Within r²SCAN, an O vacancy near the interface of amorphous SiO2 on amorphous InGaZnO4 (0.8 Å into the amorphous InGaZnO4 from interface 1) (remark: one site in one model; one charge is only metastable; the glass itself may hold the carrier; a lower structure may be missing; the same calculation in HSE06 missed its lab check) is found to have a +2/0 trap level above the valence band edge of amorphous InGaZnO₄ of 2.21 eV. oxygen vacancy with incorporated sulfur near the interface between amorphous Al₂O₃ and the amorphous InGaZnO₄ beneath it (in the amorphous Al₂O₃, 5.1 Å away from interface 1) was studied in HISS (remark: one site in one model; includes a wider rearrangement of the stack; the same calculation in HSE06 missed its lab check), where its +4/+2 trap level above the valence band edge of amorphous InGaZnO₄ equals 2.07 eV. Within TASK, interstitial O near the a-HfO₂/a-InGaZnO₄ interface (1.8 Å into the amorphous HfO2 from interface 1, bonded to 3 Hf at charge +2, bonded to 1 Ga + 2 Hf + 1 In at charge -2) (remark: one site in one model; the defect moves or rebonds away from this site; its depth differs with its charge; the same calculation in HSE06 missed its lab check) is found to have a 0/-2 trap level above the valence band edge of amorphous InGaZnO₄ of 1.14 eV.